Simulation summary

With ωB97M-V/SMD//B3LYP-D4, we obtain for the transformation of Ta(O)(OH)2(OTa(O)(OH)2) into Ta(O)(OH)2(OS(O)2(OH)) by aqueous H2SO4 with release of Ta(O)(OH)3 (purely implicit solvation in pure water, undissociated molecules at 1 M) (remark: checked against only a few measurements) a Gibbs free energy change for the reaction at 25 °C of -11.3 kJ mol⁻¹ and an Eel(products) − Eel(reactants) of 6.5 kJ mol⁻¹.

With PBE0-D3(BJ)/SMD//B3LYP-D4, we obtain for the aq. reaction producing GeH4 + GeF(OH)(GeH3)2 from HF + Ge(OH)(GeH3)3 (purely implicit solvation in pure water, undissociated molecules at 1 M) (remark: checked against only a few measurements; the continuum hydrates HF too weakly) a Gibbs free energy change for the reaction at 25 °C of -30.5 kJ mol⁻¹.

With LC-ωPBE-D3(BJ)/SMD//B3LYP-D4, we obtain for the aq. reaction producing SiFCl(OSiH3)2 + SiH3(OH) from HCl + SiF(OSiH3)3 (purely implicit solvation in pure water, undissociated molecules at 1 M) (remark: checked against only a few measurements) a Gibbs free energy change for the reaction at 25 °C of 22.5 kJ mol⁻¹.

Calculations on the aq. reaction producing CH3CH2OH + PH(O)(OH)(OCH2CH3) from PH(O)(OCH2CH3)2 + H2O (purely implicit solvation in pure water, undissociated molecules at 1 M) with LC-ωPBE-D3(BJ)/SMD//B3LYP-D4 (remark: checked against only a few measurements) yield a Gibbs free energy change for the reaction at 25 °C of -2.2 kJ mol⁻¹.

With LC-ωPBE-D3(BJ)/SMD//B3LYP-D4, we obtain for the aq. reaction producing AsH2Br + GaBr(OH)2(H2O) from Br2 + Ga(OH)2(AsH2)(H2O) (purely implicit solvation in pure water, undissociated molecules at 1 M) (remark: checked against only a few measurements) a Gibbs free energy change for the reaction at 25 °C of -220.4 kJ mol⁻¹.

Calculations on the aqueous reaction HF + H14F2Si10 (SMILES F[Si]1(F)[SiH]2[SiH2][SiH]3[SiH2][SiH]([SiH2]2)[SiH2][SiH]1[SiH2]3) → H15F3Si10 (SMILES F[Si](F)(F)[SiH]1[SiH2][SiH]2[SiH2][SiH2][SiH2][SiH]([SiH2]2)[SiH2]1) (purely implicit solvation in pure water, undissociated molecules at 1 M) with PBE0-D3(BJ)/SMD//B3LYP-D4 (remark: checked against only a few measurements; the continuum hydrates HF too weakly) yield a Gibbs free energy change for the reaction at 25 °C of -89.3 kJ mol⁻¹.

With ωB97M-V/SMD//B3LYP-D4, we obtain for the aq. reaction producing Ge(OH)4 + SnH4 from H2O + Ge(OH)3(SnH3) (purely implicit solvation in pure water, undissociated molecules at 1 M) (remark: checked against only a few measurements) a Gibbs free energy change for the reaction at 25 °C of 2.7 kJ mol⁻¹ and an Eel(products) − Eel(reactants) of 20.0 kJ mol⁻¹.

With LC-ωPBE-D3(BJ)/SMD//B3LYP-D4, we obtain for the aq. reaction producing SiH2F(OH) + SiH3(OH) from HF + SiH2(OH)(OSiH3) (purely implicit solvation in pure water, undissociated molecules at 1 M) (remark: checked against only a few measurements; the continuum hydrates HF too weakly) a Gibbs free energy change for the reaction at 25 °C of -26.2 kJ mol⁻¹.

Calculations on the aq. reaction producing GeF3(GeH3) + H2 from HF + GeHF2(GeH3) (purely implicit solvation in pure water, undissociated molecules at 1 M) with ωB97M-V/C-PCM//B3LYP-D4 (remark: checked against only a few measurements) yield a Gibbs free energy change for the reaction at 25 °C of -47.1 kJ mol⁻¹.

Calculations on the aqueous HF + Si(OH)3(OGa(OH)2(H2O)) reaction that gives SiF(OH)3 + Ga(OH)3(H2O) (purely implicit solvation in pure water, undissociated molecules at 1 M) with PBE0-D3(BJ)/SMD//B3LYP-D4 (remark: checked against only a few measurements; the continuum hydrates HF too weakly) yield a Gibbs free energy change for the reaction at 25 °C of -20.4 kJ mol⁻¹.

With ωB97M-V/SMD//B3LYP-D4, we obtain for the aqueous reaction H2O + Ge(SiH3)2(OSiH3)2 → Ge(OH)(SiH3)(OSiH3)2 + SiH4 (undissociated molecules at 1 mol/L in pure water, no explicit solvent) (remark: checked against only a few measurements) a Gibbs free energy change for the reaction at 25 °C of -41.9 kJ mol⁻¹ and an Eel(products) − Eel(reactants) of -24.3 kJ mol⁻¹.

With ωB97M-V/C-PCM//B3LYP-D4, we obtain for the aq. reaction producing GeH(OH)3 + SiH4 from H2O + GeH(OH)2(SiH3) (purely implicit solvation in pure water, undissociated molecules at 1 M) (remark: checked against only a few measurements) a Gibbs free energy change for the reaction at 25 °C of -42.2 kJ mol⁻¹.